compound; space group; system; method; remark; result
cubic gallium arsenide; -; defect pair of the As vacancy and a Te-on-As substitution (V_As–Te_As), total spin moment of 1 μB in the +1 charge state and 0 μB in the 0 charge state; hybrid DFT (HSE06); "one charge is never the lowest (negative U); other motions may carry the capture; one vibration describes it poorly; from an extrapolated curve; such barriers missed their lab check, and real ones can be far lower"; Marcus-theory energy barrier to electron capture, initial charge +1 0.16 eV
silicon-I; -; defect pair of substitutional In and substitutional Al (In_Si–Al_Si), total spin moment of 0 μB in the 0 charge state and 1 μB in the -1 charge state; DD-r2SCAN; such barriers missed their lab check, and real ones can be far lower; "Marcus-theory energy barrier to electron capture, initial charge 0 0.21 eV; Marcus hole-capture barrier, q = -1 0.17 eV"
wurtzite aluminum nitride; -; W-on-Al substitution (W_Al), total spin moment of 1 μB in the +2 charge state and 2 μB in the +1 charge state; hybrid DFT (HSE06); such barriers missed their lab check, and real ones can be far lower; "Marcus-theory energy barrier to electron capture, initial charge +2 2.00 eV; Marcus hole-capture barrier, q = +1 0.68 eV"
monoclinic zirconia; P21/c, no. 14; Tc-on-Zr substitution (Tc_Zr), total spin moment of 2 μB in the +1 charge state and 3 μB in the 0 charge state; hybrid DFT (HSE06); such barriers missed their lab check, and real ones can be far lower; Marcus-theory energy barrier to electron capture, initial charge +1 0.64 eV
CaF2; Fm-3m; vacancy of Ca, net spin 0 μB at charge 0 and 1 μB at charge -1; DD-r2SCAN; "a lower electronic state was found; other motions may carry the capture; one vibration describes it poorly; such barriers missed their lab check, and real ones can be far lower"; Marcus-theory energy barrier to electron capture, initial charge 0 0.63 eV
β-Si3N4; P63/m; C on Si's site next to Ge on Si's site, net spin 1 μB at charge +1 and 0 μB at charge 0, in a metastable form at charge 0; hybrid DFT (HSE06); "other motions may carry the capture; one vibration describes it poorly; from an extrapolated curve; such barriers missed their lab check, and real ones can be far lower"; Marcus-theory energy barrier to electron capture, initial charge +1 2.33 eV
beta-Ga2O3; C2/m; Ti on Ga's site next to a vacancy of O, on the Ga site with 6 O neighbours at a mean 2.00 Å and the O site with 3 Ga neighbours at a mean 1.87 Å, net spin 0 μB at charge +1 and 1 μB at charge 0; HISS; "the pair isn't bound at some charges; such barriers missed their lab check, and real ones can be far lower"; Marcus-theory energy barrier to electron capture, initial charge +1 0.08 eV
diamond-cubic germanium; Fd-3m, no. 227; P–vacancy pair (E center) (V_Ge–P_Ge), total spin moment of 1 μB in the 0 charge state and 0 μB in the -1 charge state; HISS; "the spin is unsure; a lower electronic state was found; other motions may carry the capture; such barriers missed their lab check, and real ones can be far lower"; Marcus-theory energy barrier to electron capture, initial charge 0 0.22 eV
HZO (HfZrO4); Pc, no. 7; oxygen divacancy (V_O–V_O), two O sites: 2 Hf + 1 Zr at d̄ = 2.11 Å, and 2 Hf + 2 Zr at d̄ = 2.19 Å, M = 0 μB (q = +2), 1 μB (q = +1); DD-r2SCAN; "a lower electronic state was found; such barriers missed their lab check, and real ones can be far lower"; Marcus-theory energy barrier to electron capture, initial charge +2 0.17 eV
alpha-gallium nitride; -; defect pair of interstitial N and a Sc-on-Ga substitution (N_i–Sc_Ga), total spin moment of 1 μB in the +2 charge state and 2 μB in the +1 charge state; hybrid DFT (HSE06); "the carrier changes its orbital on the way; such barriers missed their lab check, and real ones can be far lower"; Marcus hole-capture barrier, q = +1 0.12 eV